Within r2SCAN+rVV10, Ga2O3(100) [C2/m] deposited on MnO2(110) [P42/mnm] is found to have a work per unit area to separate the interface into two free surfaces of 0.635 J/m2, a minimum interfacial distance of 2.04 Å and a dipole potential step across the interface of -0.0614 eV.

Fm-3m Al(100) on Cmc21 Mg2PN3(100) was studied in r2SCAN+rVV10 (remark: this method failed a lab check: work of separation), where its work per unit area to separate the interface into two free surfaces equals 1.26 J/m2.

RbCl(100) [Fm-3m] deposited on Ca2SnO4(010) [Pbam], coincidence cell 3 was studied in r2SCAN+rVV10, where its work per unit area to separate the interface into two free surfaces equals 0.770 J/m2, its minimum interfacial distance equals 2.63 Å and its dipole potential step across the interface equals -0.223 eV.

Within r2SCAN+rVV10, LiOH(001) [P4/nmm] deposited on BaSiF6(10-10) [R-3m] is found to have a work per unit area to separate the interface into two free surfaces of 0.251 J/m2, a minimum interfacial distance of 2.02 Å and a dipole potential step across the interface of -1.38 eV.

Li2Te(111) [Fm-3m] deposited on GaS(0001) [P63/mmc] was studied in r2SCAN+rVV10, where its work per unit area to separate the interface into two free surfaces equals 0.205 J/m2, its minimum interfacial distance equals 2.98 Å and its dipole potential step across the interface equals 0.193 eV.

Rb2PtCl6(110) [Fm-3m] deposited on SiGe(110) [F-43m] was studied in r2SCAN+rVV10, where its work per unit area to separate the interface into two free surfaces equals 0.674 J/m2, its minimum interfacial distance equals 2.12 Å and its dipole potential step across the interface equals 1.02 eV.

Within r2SCAN+rVV10, V5Si3(100) [I4/mcm] deposited on MgO(100) [Fm-3m] (remark: this method failed a lab check: work of separation) is found to have a work per unit area to separate the interface into two free surfaces of 1.10 J/m2.

Within r2SCAN+rVV10, Rh(100) [Fm-3m] deposited on Cu(100) [Fm-3m] is found to have a work per unit area to separate the interface into two free surfaces of 3.95 J/m2, a minimum interfacial distance of 2.38 Å and a work function of Rh minus that of Cu of 0.621 eV.

Within r2SCAN+rVV10, a two-layer WSe2 slab (remark: this method failed a lab check: work of separation) is found to have an energy per unit area required to separate the layers of 0.354 J/m2.

GaF3(01-12) [R-3c] deposited on 4H SiC(11-20) was studied in r2SCAN+rVV10, where its work per unit area to separate the interface into two free surfaces equals 2.55 J/m2, its minimum interfacial distance equals 1.64 Å and its dipole potential step across the interface equals 3.09 eV.

MgB2(10-11) [P6/mmm] deposited on BN(0001) [P63/mmc] was studied in r2SCAN+rVV10 (remark: this method failed a lab check: work of separation), where its work per unit area to separate the interface into two free surfaces equals 0.403 J/m2.

Within r2SCAN+rVV10, GeO2(101) [P42/mnm] deposited on SrGeTeO6(11-20) [P312], coincidence cell 2 is found to have a work per unit area to separate the interface into two free surfaces of 1.44 J/m2, a minimum interfacial distance of 1.81 Å and a dipole potential step across the interface of 0.717 eV.